Simulation summary

When In-site Pb in orthorhombic LaNi₂In (Pmma) (1 in every 8 substituted) is calculated with r2SCAN meta-GGA, the lattice constant a is 5.283 Å, the lattice constant b is 4.103 Å, the lattice constant c is 7.190 Å, the mean distance from the doped site to its 4 nearest neighbours is 2.725 Å and the change in volume per atom is 0.624 %.

When Se-site Bi (next to 1 Ge and 1 Si) in tetragonal SnGe₂SiSe₈ (P-4) (1 in every 16 substituted) is calculated with r2SCAN meta-GGA, the lattice constant a is 5.899 Å, the lattice constant c is 10.03 Å, the mean distance from the doped site to its 2 nearest neighbours is 2.713 Å and the change in volume per atom is 0.733 %.

We ran r2SCAN meta-GGA on tetragonal KMg₄Sb₃ (P4/mmm) and found that its lattice constant a is 4.707 Å and its lattice constant c is 11.10 Å.

When triclinic In₃Ga₂P₄Sb (P1) is calculated with r2SCAN meta-GGA, the lattice constant a is 4.141 Å, the lattice constant b is 5.864 Å and the lattice constant c is 10.93 Å.

When Hg-site Al (4-fold site) in tetragonal Cs₅Hg₁₉ (I4/m) (1 in every 19 substituted) is calculated with r2SCAN meta-GGA, the lattice constant a is 11.88 Å, the lattice constant c is 11.23 Å, the mean distance from the doped site to its 4 nearest neighbours is 2.727 Å and the change in volume per atom is -1.498 %.

When tetragonal VNbO₄ (I4₁/a) is calculated with r2SCAN meta-GGA, the lattice constant a is 4.862 Å, the lattice constant c is 10.25 Å, the density is 5.698 g/cm³, the mean distance to the nearest neighbour is 1.945 Å and the shortest distance between two atoms is 1.943 Å.

We ran DFT (PBEsol) on orthorhombic Sb₂SeTe₂ (Pnma) and found that its lattice constant a is 9.903 Å, its lattice constant b is 5.963 Å and its lattice constant c is 11.21 Å.

When La-site Lu in orthorhombic LaInOSe₂ (Aem2) (1 in every 8 substituted) is calculated with r2SCAN meta-GGA, the lattice constant a is 13.43 Å, the lattice constant b is 5.795 Å, the lattice constant c is 5.876 Å, the mean distance from the doped site to its 4 nearest neighbours is 2.212 Å and the change in volume per atom is -1.375 %.

When tetragonal Fe₂RhPd (P4/mmm) is calculated with DFT (PBEsol), the lattice constant a is 2.700 Å and the lattice constant c is 7.074 Å.

When Al-site Cd in tetragonal AlNbO₄ (I4₁md) (1 in every 6 substituted) is calculated with r2SCAN meta-GGA, the lattice constant a is 6.552 Å, the lattice constant c is 6.012 Å, the mean distance from the doped site to its 6 nearest neighbours is 2.213 Å and the change in volume per atom is 4.271 %.

We ran HSE06 hybrid DFT on trigonal Rb₆K₆Pd₆SiC₁₁ (P31m) and found that its lattice constant a is 9.257 Å and its lattice constant c is 10.84 Å.

When rhombohedral MgY₄AuZn₂ (R-3m) is calculated with r2SCAN meta-GGA, the lattice constant a is 5.123 Å and the lattice constant c is 25.14 Å.

When Ru substituting for Fe (site 1 of 2) in Fe2Co3 (P-6m2) (6.25% Ru) is calculated with DFT (PBEsol) (remark: doubtful), the lattice constant a is 2.454 Å, the lattice constant c is 19.65 Å, the mean distance from the doped site to its 12 nearest neighbours is 2.449 Å and the change in volume per atom is 0.705 %.

We ran r²SCAN+D3(BJ) on Pd-site Ga in monoclinic PdNb₂S₄Se₂ (C2/m) (1 in every 5 substituted) and found that its lattice constant a is 12.18 Å, its lattice constant b is 3.308 Å, its lattice constant c is 9.961 Å, its mean distance from the doped site to its 4 nearest neighbours is 2.412 Å and its change in volume per atom is 0.619 %.

We ran r2SCAN meta-GGA on Pb-site Bi (next to 6 Te) in monoclinic Pb₃Sn₃SeTe₅ (P2/m) (1 in every 6 substituted) and found that its lattice constant a is 7.829 Å, its lattice constant b is 4.532 Å, its lattice constant c is 11.05 Å, its mean distance from the doped site to its 6 nearest neighbours is 3.176 Å and its change in volume per atom is -0.110 %.

We ran r2SCAN meta-GGA on Zr-site Fe in zircon-type ZrSiO₄ (1 in every 6 substituted) and found that its lattice constant a is 6.579 Å, its lattice constant c is 6.002 Å, its mean distance from the doped site to its 8 nearest neighbours is 2.196 Å and its change in volume per atom is -1.114 %.

When F-site Cl (next to 2 Li and 2 Mn) in triclinic Li₂MnF₅ (P-1) (1 in every 20 substituted) is calculated with HSE06 hybrid DFT, the lattice constant a is 10.21 Å, the lattice constant b is 4.946 Å, the lattice constant c is 7.882 Å, the mean distance from the doped site to its 4 nearest neighbours is 2.470 Å and the change in volume per atom is 7.207 %.

We ran r2SCAN meta-GGA on Ge substituting for V in VCo3 (Pm-3m) (1 in 8) and found that its lattice constant a is 3.478 Å, its mean distance from the doped site to its 12 nearest neighbours is 2.479 Å and its change in volume per atom is 0.219 %.

When rhombohedral HfCoNiSi₃ (R3m) is calculated with r2SCAN meta-GGA, the lattice constant a is 3.862 Å and the lattice constant c is 20.11 Å.

We ran r2SCAN meta-GGA on P-site Se in CdSnP₂ chalcopyrite (1 in every 16 substituted) and found that its lattice constant a is 5.949 Å, its lattice constant c is 11.72 Å, its mean distance from the doped site to its 4 nearest neighbours is 2.716 Å and its change in volume per atom is 1.527 %.

When monoclinic YNiAu (P2₁/c) is calculated with r2SCAN meta-GGA, the lattice constant a is 6.095 Å, the lattice constant b is 5.313 Å and the lattice constant c is 7.432 Å.

We ran HSE06 hybrid DFT on monoclinic Sr₂V₂O₇ (C2/m) and found that its lattice constant a is 7.584 Å, its lattice constant b is 9.755 Å, its lattice constant c is 5.010 Å, its density is 3.559 g/cm³, its mean distance to the nearest neighbour is 1.834 Å and its β of the conventional cell is 101.6 °.

When tetragonal FePd₂Cu (P4/mmm) is calculated with r2SCAN meta-GGA, the lattice constant a is 2.777 Å, the lattice constant c is 7.004 Å, the density is 10.21 g/cm³, the mean distance to the nearest neighbour is 2.629 Å and the shortest distance between two atoms is 2.626 Å.

We ran HSE06 hybrid DFT on MgCd4Se2Te3 (Cm) and found that its lattice constant a is 14.93 Å, its lattice constant b is 4.511 Å, its lattice constant c is 11.03 Å, its density is 5.221 g/cm³, its mean distance to the nearest neighbour is 2.692 Å and its β of the conventional cell is 119.7 °.